Relaxed structures from a DFT study of Sn on Cd's site at the Te core of the 30° Shockley partial in CdTe (F-43m)

They can include metastable forms and reference structures, such as a clean host or a free molecule. Learned potentials proposed many of the starting structures, and made any amorphous part.

The defect in the dipole's cell (Cd287SnTe288, charge +1, net moment 1 μB), relaxed in r2SCAN:
576
Lattice="24.8616 -22.7179 1.0841 23.4425 22.7179 -1.3517 0 0 18.5481" pbc="T T T"
Cd 33.173 11.859 -0.667
Te 30.513 10.882 -0.553
Cd 17.089 11.765 -0.557
Te 17.123 14.625 -0.553
Te 27.881 7.084 -0.456
Cd 22.486 7.998 -0.452
Cd 30.537 8.056 -0.531
Te 22.476 10.843 -0.491
Cd 25.153 11.8 -0.492
Te 25.174 14.639 -0.466
Cd 19.817 15.557 -0.475
Cd 27.851 15.609 -0.51
Cd 27.951 4.254 -0.36
Te 19.882 18.408 -0.392
Te 27.905 18.445 -0.424
Cd 22.578 19.373 -0.374
Te 30.875 -0.508 -0.131
Cd 25.513 0.466 -0.136
Cd 33.485 0.517 -0.133
Cd 17.463 0.407 -0.046
Te 20.36 -4.26 0.142
Cd 23.023 -3.317 0.069
Cd 31.103 -3.347 0.108
Te 36.621 -4.206 0.202
Cd 36.599 -7.09 0.32
Te 17.767 -8.039 0.356
Cd 15.04 -3.338 0.4
Cd 12.412 -7.121 0.61
Cd 39.331 -3.383 0.605
Te 9.729 -8.041 0.729
Te 12.389 -4.313 0.651
Cd 7.14 -3.289 0.842
Te 39.593 -0.505 0.908
Te 47.595 -0.5 0.853
Cd 44.948 0.467 0.915
Te 7.264 -0.45 0.954
Cd 4.617 0.499 1.083
Te 4.872 3.333 1.319
Cd 7.579 4.272 1.319
Cd 39.952 4.375 1.322
Te 7.648 7.116 1.431
Te 39.928 7.176 1.407
Te 13.077 3.34 1.521
Cd 10.354 8.005 1.543
Cd 37.233 0.758 1.567
Te 37.25 3.513 1.636
Cd 34.534 8.125 1.626
Te 34.529 10.936 1.642
Cd 13.068 11.797 1.637
Te 15.763 7.068 1.728
Cd 15.804 4.223 1.767
Te 31.896 7.113 1.784
Cd 18.455 7.99 1.818
Te 18.445 10.842 1.77
Te 26.503 10.865 1.826
Cd 21.129 11.779 1.825
Cd 29.172 11.834 1.77
Te 21.157 14.627 1.844
Te 29.185 14.666 1.802
Te 21.256 3.294 1.932
Cd 31.932 4.293 1.867
Te 23.853 7.076 1.874
Cd 26.523 8.03 1.859
Cd 23.841 15.581 1.856
Te 23.901 18.423 1.937
Cd 26.584 19.399 1.901
Te 29.305 3.292 1.965
Cd 23.927 4.238 1.968
Te 26.871 -0.493 2.19
Te 34.868 -0.501 2.198
Cd 21.513 0.471 2.185
Cd 29.52 0.467 2.172
Te 18.866 -0.501 2.263
Sn 13.819 0.508 2.295
Cd 24.402 -18.447 2.439
Te 24.385 -4.26 2.39
Te 32.495 -4.263 2.441
Cd 27.054 -3.326 2.376
Te 21.717 -19.423 2.513
Te 24.472 -15.611 2.528
Cd 27.158 -14.658 2.497
Te 27.177 -11.816 2.525
Cd 29.862 -10.884 2.536
Te 29.852 -8.035 2.496
Cd 24.459 -7.095 2.489
Cd 32.538 -7.124 2.549
Cd 35.185 -3.369 2.485
Cd 19.033 -3.328 2.474
Cd 19.176 -14.623 2.622
Te 35.242 -11.851 2.615
Cd 21.825 -10.863 2.572
Te 21.787 -8.034 2.552
Te 19.147 -11.805 2.669
Te 37.946 -8.049 2.653
Cd 16.426 -7.139 2.693
Te 16.393 -4.317 2.673
Cd 40.644 -7.154 2.847
Cd 13.77 -10.865 2.851
Te 13.75 -8.05 2.92
Te 40.699 -4.287 2.922
Cd 11.17 -3.357 3.013
Cd 43.415 -3.368 3.012
Cd 8.414 -7.074 3.057
Te 8.463 -4.246 3.143
Te 43.595 -0.518 3.222
Cd 40.985 0.513 3.233
Cd 8.607 0.573 3.224
Te 11.28 -0.491 3.296
Te 3.282 -0.477 3.39
Cd 0.63 0.48 3.446
Te 41.184 3.316 3.624
Te 8.962 3.361 3.639
Cd 38.588 8.11 3.739
Cd 11.706 4.235 3.859
Te 11.698 7.083 3.885
Te 35.9 7.21 3.935
Cd 35.853 4.415 3.968
Te 14.408 10.842 3.971
Cd 33.174 11.861 3.97
Te 17.193 3.265 4.13
Cd 14.401 7.975 4.051
Cd 30.538 8.057 4.105
Te 22.477 10.847 4.147
Te 30.514 10.883 4.083
Cd 17.095 11.771 4.086
Cd 25.154 11.802 4.147
Te 17.125 14.63 4.086
Cd 27.852 15.612 4.128
Te 33.282 3.32 4.193
Cd 19.876 4.218 4.238
Te 19.81 7.062 4.151
Te 27.881 7.086 4.178
Cd 22.49 8.004 4.19
Te 25.176 14.642 4.171
Cd 19.819 15.558 4.164
Te 19.882 18.409 4.245
Te 27.908 18.448 4.207
Te 25.298 3.296 4.296
Cd 27.952 4.255 4.275
Cd 22.578 19.372 4.262
Te 22.872 -0.485 4.509
Te 30.873 -0.507 4.506
Cd 25.524 0.469 4.498
Cd 33.484 0.516 4.505
Cd 17.605 0.48 4.604
Cd 28.408 -18.443 4.728
Te 28.422 -4.263 4.706
Cd 23.037 -3.315 4.708
Cd 31.1 -3.345 4.744
Te 25.715 -19.405 4.752
Cd 20.429 -18.438 4.839
Te 28.489 -15.601 4.813
Cd 31.183 -14.666 4.842
Cd 25.833 -10.874 4.842
Te 25.808 -8.035 4.812
Cd 28.486 -7.106 4.807
Te 20.381 -4.271 4.789
Te 36.62 -4.208 4.839
Te 14.991 -0.606 4.823
Te 20.471 -15.61 4.933
Cd 23.152 -14.652 4.851
Te 23.154 -11.818 4.888
Te 31.212 -11.816 4.858
Cd 33.91 -10.91 4.938
Te 33.914 -8.042 4.875
Cd 20.441 -7.1 4.877
Cd 17.807 -10.88 5.001
Te 17.779 -8.062 5.006
Cd 36.597 -7.093 4.956
Cd 15.059 -3.445 5.023
Te 15.122 -11.796 5.156
Cd 39.33 -3.384 5.242
Cd 12.41 -7.117 5.259
Te 9.728 -8.039 5.37
Te 12.388 -4.301 5.366
Cd 7.145 -3.289 5.475
Te 39.593 -0.506 5.545
Te 47.591 -0.501 5.486
Te 7.308 -0.451 5.554
Cd 44.944 0.468 5.551
Cd 4.651 0.495 5.699
Cd 12.453 0.336 5.875
Te 4.892 3.328 5.951
Cd 7.608 4.253 5.984
Cd 39.952 4.374 5.959
Te 39.928 7.175 6.044
Te 13.033 3.176 6.143
Te 7.66 7.103 6.074
Cd 37.233 0.757 6.204
Cd 10.373 7.977 6.236
Te 37.25 3.512 6.273
Cd 34.534 8.125 6.263
Te 34.529 10.935 6.279
Cd 13.063 11.8 6.278
Cd 15.757 4.082 6.442
Te 15.737 6.97 6.369
Te 31.895 7.114 6.421
Te 18.433 10.813 6.408
Cd 29.169 11.825 6.408
Te 29.173 14.654 6.441
Cd 31.931 4.294 6.504
Te 23.858 7.077 6.512
Cd 18.41 7.952 6.461
Cd 26.527 8.028 6.497
Te 26.5 10.862 6.464
Cd 21.115 11.765 6.464
Te 21.152 14.616 6.481
Cd 23.835 15.577 6.492
Cd 26.586 19.399 6.536
Te 21.267 3.296 6.573
Te 29.305 3.293 6.601
Cd 23.933 4.241 6.605
Te 23.901 18.42 6.573
Te 26.87 -0.49 6.831
Te 34.868 -0.502 6.835
Cd 21.548 0.472 6.827
Cd 29.519 0.469 6.811
Te 18.912 -0.49 6.921
Te 24.387 -4.257 7.035
Cd 27.056 -3.323 7.016
Te 21.714 -19.422 7.149
Cd 24.399 -18.446 7.075
Cd 27.154 -14.656 7.132
Te 29.85 -8.033 7.131
Cd 24.458 -7.093 7.129
Te 32.494 -4.261 7.076
Cd 35.185 -3.37 7.121
Cd 19.02 -3.321 7.096
Te 24.469 -15.61 7.164
Te 27.175 -11.814 7.16
Cd 21.825 -10.862 7.213
Cd 29.86 -10.881 7.171
Te 21.787 -8.033 7.198
Cd 32.536 -7.122 7.18
Cd 19.177 -14.627 7.263
Te 35.245 -11.871 7.266
Te 19.149 -11.809 7.315
Te 37.944 -8.047 7.291
Cd 16.437 -7.137 7.337
Te 16.4 -4.328 7.338
Cd 13.77 -10.864 7.487
Cd 40.643 -7.154 7.485
Te 13.758 -8.051 7.559
Te 40.698 -4.287 7.559
Cd 43.413 -3.368 7.648
Cd 8.4 -7.091 7.702
Cd 11.073 -3.238 7.692
Te 8.419 -4.271 7.787
Te 43.595 -0.519 7.858
Cd 8.634 0.434 7.91
Cd 40.984 0.512 7.87
Te 3.292 -0.476 8.003
Cd 0.638 0.477 8.071
Te 11.22 -0.502 8.179
Te 8.932 3.282 8.296
Te 41.184 3.315 8.262
Cd 38.588 8.111 8.376
Cd 11.698 4.038 8.503
Te 11.71 6.949 8.534
Cd 35.853 4.416 8.605
Te 35.9 7.211 8.572
Te 14.401 10.818 8.601
Cd 33.175 11.861 8.607
Cd 14.378 7.947 8.667
Cd 30.539 8.057 8.743
Te 30.515 10.882 8.721
Cd 17.085 11.759 8.718
Te 17.122 14.62 8.72
Te 17.199 3.223 8.784
Te 33.282 3.32 8.83
Te 19.809 7.055 8.782
Te 27.883 7.086 8.817
Cd 22.486 8 8.824
Te 22.474 10.843 8.784
Cd 25.151 11.798 8.784
Te 25.169 14.638 8.808
Cd 19.814 15.555 8.798
Cd 27.844 15.607 8.766
Te 27.891 18.441 8.849
Te 25.3 3.297 8.935
Cd 19.854 4.206 8.869
Cd 27.953 4.256 8.913
Te 19.881 18.406 8.88
Cd 22.576 19.372 8.896
Te 14.871 -0.575 8.998
Te 30.872 -0.507 9.145
Cd 25.528 0.47 9.143
Cd 33.483 0.516 9.142
Te 22.878 -0.483 9.163
Cd 17.453 0.372 9.232
Te 28.423 -4.262 9.345
Cd 23.029 -3.314 9.349
Te 25.716 -19.407 9.384
Cd 28.41 -18.446 9.354
Te 28.486 -15.602 9.444
Cd 28.487 -7.106 9.445
Te 20.37 -4.257 9.428
Cd 31.101 -3.346 9.382
Cd 20.428 -18.439 9.477
Cd 23.152 -14.652 9.489
Cd 31.178 -14.665 9.469
Te 23.155 -11.818 9.527
Te 31.21 -11.813 9.491
Cd 25.834 -10.873 9.48
Te 25.809 -8.034 9.45
Te 33.912 -8.032 9.51
Cd 20.437 -7.084 9.519
Te 36.621 -4.207 9.476
Te 20.471 -15.611 9.574
Cd 17.807 -10.877 9.645
Cd 33.904 -10.895 9.566
Cd 36.598 -7.091 9.595
Te 17.78 -8.059 9.656
Cd 15.048 -3.264 9.66
Te 15.123 -11.794 9.793
Cd 12.415 -7.095 9.893
Cd 39.331 -3.384 9.88
Te 9.736 -8.041 10.005
Te 12.403 -4.295 9.973
Cd 7.125 -3.289 10.122
Te 47.597 -0.501 10.116
Te 7.224 -0.455 10.23
Te 39.594 -0.506 10.183
Cd 44.949 0.465 10.184
Cd 4.588 0.502 10.35
Te 4.87 3.332 10.589
Cd 7.586 4.261 10.594
Cd 39.953 4.374 10.597
Te 7.652 7.11 10.702
Te 39.929 7.175 10.681
Cd 37.234 0.758 10.842
Cd 10.366 7.986 10.81
Te 13.118 3.171 10.862
Te 37.25 3.513 10.91
Cd 34.535 8.125 10.901
Te 34.53 10.936 10.916
Cd 13.067 11.79 10.909
Cd 15.771 4.176 11.044
Te 15.76 7.038 11.001
Te 18.441 10.834 11.044
Cd 29.169 11.828 11.044
Cd 31.932 4.293 11.142
Te 23.855 7.077 11.148
Te 31.897 7.114 11.059
Cd 18.441 7.979 11.091
Cd 26.524 8.028 11.133
Te 26.5 10.862 11.101
Cd 21.123 11.775 11.099
Te 21.152 14.623 11.118
Te 29.177 14.658 11.076
Cd 23.835 15.58 11.13
Te 21.261 3.299 11.207
Te 29.305 3.293 11.239
Cd 23.929 4.239 11.241
Te 23.892 18.421 11.211
Cd 26.574 19.399 11.175
Cd 13.606 0.31 11.294
Te 18.874 -0.49 11.546
Te 26.872 -0.49 11.475
Te 34.868 -0.5 11.472
Cd 21.513 0.475 11.461
Cd 29.52 0.469 11.451
Cd 24.4 -18.447 11.707
Te 24.386 -4.257 11.673
Te 32.495 -4.261 11.715
Cd 19.014 -3.313 11.746
Cd 27.054 -3.324 11.654
Te 21.716 -19.425 11.785
Te 24.472 -15.611 11.799
Cd 27.157 -14.658 11.766
Te 27.176 -11.816 11.796
Cd 21.825 -10.859 11.85
Cd 29.861 -10.883 11.807
Te 21.787 -8.031 11.834
Te 29.851 -8.034 11.768
Cd 24.459 -7.092 11.768
Cd 32.537 -7.122 11.82
Cd 35.185 -3.369 11.758
Cd 19.176 -14.623 11.903
Te 35.244 -11.865 11.885
Te 37.946 -8.053 11.926
Te 16.379 -4.295 11.938
Te 19.149 -11.806 11.959
Cd 16.422 -7.109 11.969
Cd 13.771 -10.863 12.123
Cd 40.644 -7.157 12.121
Te 13.755 -8.05 12.193
Te 40.7 -4.289 12.196
Cd 8.405 -7.085 12.329
Cd 43.416 -3.369 12.285
Cd 11.115 -3.291 12.311
Te 8.435 -4.265 12.418
Te 43.6 -0.519 12.494
Cd 8.566 0.541 12.523
Cd 40.988 0.512 12.507
Te 11.176 -0.48 12.587
Te 3.265 -0.477 12.663
Cd 0.616 0.478 12.718
Te 8.942 3.347 12.917
Te 41.185 3.316 12.899
Cd 38.59 8.112 13.013
Cd 11.706 4.191 13.093
Cd 35.854 4.417 13.242
Te 11.696 7.053 13.152
Te 35.902 7.212 13.209
Te 14.406 10.833 13.242
Cd 33.176 11.864 13.243
Cd 14.392 7.962 13.31
Te 17.206 3.285 13.408
Te 19.814 7.07 13.423
Cd 30.538 8.057 13.38
Te 22.476 10.849 13.421
Te 30.517 10.883 13.357
Cd 17.091 11.766 13.358
Cd 25.153 11.802 13.42
Te 17.124 14.626 13.36
Te 25.171 14.64 13.445
Cd 19.817 15.557 13.438
Cd 27.847 15.609 13.401
Te 33.283 3.321 13.468
Cd 19.878 4.227 13.511
Cd 27.951 4.254 13.55
Te 27.882 7.085 13.453
Cd 22.492 8.007 13.463
Te 19.881 18.408 13.52
Te 27.892 18.443 13.482
Cd 22.577 19.371 13.539
Te 25.297 3.295 13.572
Te 14.894 -0.495 13.822
Te 22.858 -0.481 13.796
Te 30.874 -0.506 13.783
Cd 17.518 0.481 13.849
Cd 25.512 0.468 13.779
Cd 33.486 0.517 13.781
Te 25.706 -19.406 14.022
Cd 28.397 -18.44 13.991
Te 28.424 -4.263 13.982
Cd 23.026 -3.311 13.985
Cd 31.101 -3.345 14.019
Cd 20.431 -18.44 14.113
Te 28.487 -15.598 14.083
Cd 23.154 -14.653 14.125
Cd 31.183 -14.666 14.106
Te 31.212 -11.815 14.128
Cd 25.836 -10.876 14.116
Te 25.811 -8.036 14.087
Te 33.915 -8.04 14.145
Cd 28.488 -7.107 14.081
Te 20.368 -4.261 14.067
Te 36.621 -4.208 14.111
Te 20.474 -15.613 14.21
Te 23.156 -11.819 14.163
Cd 33.908 -10.907 14.198
Cd 20.435 -7.088 14.154
Cd 36.598 -7.093 14.227
Cd 15.015 -3.278 14.228
Cd 17.802 -10.857 14.281
Te 17.769 -8.037 14.288
Te 15.125 -11.794 14.429
Cd 12.412 -7.1 14.522
Cd 39.332 -3.384 14.515
Te 9.733 -8.037 14.64
Te 12.392 -4.289 14.621
Cd 7.127 -3.292 14.742
Te 7.246 -0.457 14.847
Te 39.595 -0.506 14.818
Te 47.592 -0.502 14.767
Cd 44.945 0.465 14.827
Cd 4.607 0.501 14.986
Cd 12.436 0.314 15.077
Te 4.867 3.333 15.221
Cd 7.58 4.26 15.233
Cd 39.954 4.375 15.233
Te 7.653 7.11 15.345
Te 39.93 7.177 15.319
Te 13.02 3.174 15.413
Cd 37.236 0.758 15.477
Te 37.252 3.513 15.547
Cd 10.362 7.995 15.472
Cd 34.534 8.128 15.537
Cd 13.064 11.802 15.545
Te 15.735 6.978 15.639
Te 34.531 10.939 15.553
Cd 15.728 4.091 15.687
Te 31.896 7.115 15.696
Cd 18.41 7.954 15.73
Te 18.433 10.815 15.682
Te 26.501 10.861 15.737
Cd 21.115 11.766 15.738
Cd 29.169 11.826 15.68
Te 29.176 14.656 15.712
Te 21.263 3.295 15.848
Cd 31.931 4.294 15.778
Te 23.857 7.075 15.785
Cd 26.526 8.027 15.77
Te 21.152 14.616 15.756
Cd 23.835 15.577 15.768
Cd 26.586 19.398 15.815
Te 29.304 3.293 15.876
Cd 23.931 4.238 15.881
Te 23.9 18.42 15.85
Te 26.868 -0.492 16.106
Te 34.871 -0.501 16.109
Cd 21.5 0.469 16.1
Cd 29.517 0.468 16.086
Te 18.849 -0.483 16.18
Cd 24.398 -18.447 16.349
Te 24.385 -4.259 16.307
Te 32.497 -4.261 16.35
Cd 27.054 -3.325 16.291
Te 21.715 -19.425 16.424
Te 24.472 -15.611 16.437
Cd 27.156 -14.658 16.404
Te 27.178 -11.816 16.434
Cd 29.862 -10.882 16.443
Te 29.853 -8.034 16.404
Cd 24.459 -7.094 16.403
Cd 35.187 -3.37 16.394
Cd 18.997 -3.314 16.37
Cd 19.177 -14.622 16.536
Te 35.242 -11.857 16.531
Cd 21.827 -10.861 16.486
Te 21.787 -8.032 16.469
Cd 32.539 -7.122 16.452
Te 19.15 -11.804 16.587
Te 37.944 -8.045 16.563
Cd 16.414 -7.071 16.599
Te 16.345 -4.252 16.562
Cd 13.773 -10.861 16.757
Te 13.757 -8.048 16.823
Cd 40.644 -7.152 16.758
Te 40.699 -4.286 16.834
Cd 43.414 -3.367 16.924
Cd 11.063 -3.208 16.911
Cd 8.403 -7.086 16.966
Te 8.42 -4.266 17.052
Te 43.595 -0.518 17.135
Cd 8.649 0.423 17.148
Cd 40.985 0.513 17.144
Te 3.285 -0.477 17.303
Te 11.24 -0.483 17.435
Cd 0.632 0.477 17.357
Te 41.185 3.316 17.536
Te 8.888 3.282 17.555
Cd 38.589 8.114 17.65
Cd 11.607 4.131 17.65
Te 11.697 7.009 17.797
Te 35.901 7.213 17.845
Cd 35.854 4.417 17.878
Cd 14.384 7.964 17.929
Te 14.401 10.832 17.874
Te 17.183 3.236 18.049
Te 33.283 3.321 18.103
Cd 19.853 4.206 18.141
Te 19.807 7.053 18.054
Te 25.297 3.294 18.211
Te 14.833 -0.58 18.411
Te 22.859 -0.486 18.426
Cd 28.405 -18.443 18.631
Te 28.425 -4.265 18.617
Te 25.712 -19.406 18.661
Te 28.485 -15.601 18.721
Cd 31.175 -14.66 18.741
Te 25.812 -8.037 18.722
Cd 28.49 -7.109 18.718
Cd 20.43 -18.439 18.751
Te 20.473 -15.612 18.845
Cd 23.155 -14.654 18.763
Te 23.158 -11.82 18.799
Te 31.21 -11.81 18.766
Cd 25.837 -10.876 18.754
Cd 33.903 -10.892 18.837
Te 33.913 -8.029 18.784
Cd 20.435 -7.089 18.788
Cd 17.802 -10.861 18.908
Te 15.122 -11.79 19.066
